* rhombohedral BaGa (#166), +3% uniaxial strain parallel to [11-20]: DFT (r2SCAN) frequency of the lowest Γ-point optical mode (negative values denote imaginary frequencies) 30.67 cm^-1